Q: What does DFT (PBEsol) give for HfAu₃NaTe₄ (space group P-43m, #215)?
A: The theoretical widest DOS gap near the Fermi level EF is 0.555 eV and the theoretical gap between the highest occupied and lowest unoccupied levels is 0.555 eV.

Q: What does r²SCAN+D3(BJ)-ATM give for a platinum-for-copper substitution (Pt_Cu) in Cu₂B₂S₃Se (space group C2, #5) (1 in 8)?
A: The theoretical widest DOS gap near the Fermi level EF is 1.255 eV and the theoretical gap between the highest occupied and lowest unoccupied levels is 0.000 eV.

Q: What does evGW@r²SCAN give for NaLiSiH6 (space group P312)?
A: The theoretical widest DOS gap near the Fermi level EF is 5.746 eV and the theoretical gap between the highest occupied and lowest unoccupied levels is 5.746 eV.

Task: estimate the HISS result for α-CuI₂O₆ (remark: doubtful).
Answer: theoretical widest DOS gap near the Fermi level EF 4.512 eV

Q: What does HSE06+D3(BJ) give for a neutral S interstitial in HfZrS4 (space group C2/c) (36-atom cell)?
A: The theoretical widest DOS gap near the Fermi level EF is 1.814 eV and the theoretical gap between the highest occupied and lowest unoccupied levels is 1.814 eV.

Task: estimate the hybrid DFT (HSE06) result for a zinc-for-cadmium substitution (Zn_Cd) (site 4 of 6) in HgCd₆S₄Se₃ (space group R3m, #160) (1 in 18).
Answer: theoretical widest DOS gap near the Fermi level EF 1.351 eV and theoretical gap between the highest occupied and lowest unoccupied levels 1.351 eV

Q: What does DFT-LDA give for the neutral gallium self-interstitial (Gaᵢ) in AlGaAs₂ (space group Pm, #6) (48-atom cell)?
A: The theoretical widest DOS gap near the Fermi level EF is 0.886 eV and the theoretical gap between the highest occupied and lowest unoccupied levels is 0.000 eV.

Q: What does DFT (PBEsol) give for Rb substituting for Cs (9-fold site) in Cs3HSe2O8 (space group C2/m) (1 in 6)?
A: The theoretical widest DOS gap near the Fermi level EF is 3.798 eV and the theoretical gap between the highest occupied and lowest unoccupied levels is 3.798 eV.

Q: What does r²SCAN+rVV10 give for Bi substituting for Se (site 1 of 2) in HfZr3S6Se2 (space group Cm) (12.5% Bi) (remark: doubtful: the moment doesn't fit the electron count, so bands are partly filled on this k-mesh)?
A: The theoretical widest DOS gap near the Fermi level EF is 0.356 eV and the theoretical gap between the highest occupied and lowest unoccupied levels is 0.000 eV.

Task: estimate the DFT-LDA result for Zr₃PbO₇ (space group P2₁/m, #11).
Answer: theoretical widest DOS gap near the Fermi level EF 2.998 eV and theoretical gap between the highest occupied and lowest unoccupied levels 2.998 eV

Q: What does MS1 give for a bromine-for-sulfur substitution (Br_S) (site 2 of 2) in Cd₄S₃Se (space group C2/m, #12) (1 in 12)?
A: The theoretical widest DOS gap near the Fermi level EF is 0.232 eV and the theoretical gap between the highest occupied and lowest unoccupied levels is 0.000 eV.

Q: What does HSE12 give for tavorite CoLiSO₄F?
A: The theoretical widest DOS gap near the Fermi level EF is 5.997 eV, the theoretical gap between the highest occupied and lowest unoccupied levels is 5.997 eV and the largest local magnetic moment (spin contribution) is 2.738 μ_B.

Q: What does hybrid DFT (HSE06) give for Zn₃Mg₂Se₃Te₂ (space group Cm, #8)?
A: The theoretical widest DOS gap near the Fermi level EF is 2.466 eV and the theoretical gap between the highest occupied and lowest unoccupied levels is 2.466 eV.

Task: estimate the PBEsol+D3(BJ) result for a lead-for-germanium substitution (Pb_Ge) (site 1 of 2) in CdBeGe₂P₄ (space group I-4, #82) (1 in 10).
Answer: theoretical widest DOS gap near the Fermi level EF 0.765 eV and theoretical gap between the highest occupied and lowest unoccupied levels 0.765 eV

Task: estimate the DFT (PBEsol) result for a neutral Ga vacancy (site 3 of 4) in CuGa5Te8 (space group C2) (42-atom cell).
Answer: theoretical widest DOS gap near the Fermi level EF 0.406 eV and theoretical gap between the highest occupied and lowest unoccupied levels 0.000 eV

Q: What does hybrid DFT (HSE06) give for W₂AgYO₈ (space group C2/m, #12)?
A: The theoretical widest DOS gap near the Fermi level EF is 4.613 eV and the theoretical gap between the highest occupied and lowest unoccupied levels is 4.613 eV.